{"compound": "ordered In0.5Ga0.5Te", "space_group": "I4/mcm, No. 140", "method": "DFT-r2SCAN", "remark": "doubtful: it includes the strain energy of another functional's geometry", "energy relative to the I222 phase [meV per atom]": -57.24}
{"compound": "Mn3FeB3", "space_group": "Cmcm", "method": "DFT-PBE", "magnetization M [μ_B/atom]": 0.91}
{"compound": "Zr2W2N3", "space_group": "C2/m", "system": "-1.6% uniaxial strain along [100]", "method": "HISS", "volume per atom [Å³/atom]": 12.0}
{"compound": "LaFe4Al8", "space_group": "I4/mmm, No. 139", "system": "ε_biax = -2.25% in the (001) plane", "method": "TM", "magnetization M [μ_B/atom]": 0.44}
{"compound": "Cr4Zn2CO", "space_group": "P-3m1, No. 164", "method": "BLYP", "remark": "not the ground state; doubtful", "DOS near EF (about ±0.2 eV) [states/eV per atom]": 0.959}
{"compound": "Sr6Ca6SnSi5", "space_group": "P-6, No. 174", "system": "+1.5% biaxial (0001) strain at constant perpendicular cell length", "method": "DFT-HSE06", "calculated band gap Eg [eV]": 0.36}
{"compound": "Cs2U2O7", "space_group": "C2/m", "system": "+0.75% biaxial strain in the (001) plane", "method": "B3PW91", "calculated direct band gap [eV]": 3.746}
{"compound": "RuCrAs2", "space_group": "Pmc2_1, No. 26", "method": "DFT-HSE06", "magnetization M [μ_B/atom]": 0.77}
{"compound": "WIr2Co", "space_group": "Amm2, No. 38", "method": "DFT (LDA)", "remark": "doubtful: it includes the strain energy of another functional's geometry", "formation energy from the elements [eV per atom]": -0.28}
{"compound": "NiMo5Ir2", "space_group": "P-4m2, No. 115", "method": "DFT-PBEsol", "formation energy from the elements [eV per atom]": -0.07}
{"compound": "CoPtNi3Al5", "space_group": "I4mm, No. 107", "system": "ε_biax = -1.5% in the (001) plane", "method": "CHGNet 0.3.0 (machine-learned potential)", "E_strain [meV per atom]": 1.704, "mean in-plane stress σ∥ (positive = tensile) [GPa]": -1.386}
{"compound": "NaGeP", "space_group": "R3m", "method": "DD-r2SCANH", "calculated band gap Eg [eV]": 1.40}